Calculations on La2HfPt3Ge4 [P-4m2] with r²SCAN yield a density of 10.9 g/cm³ and a hydrostatic bulk modulus of 122 GPa.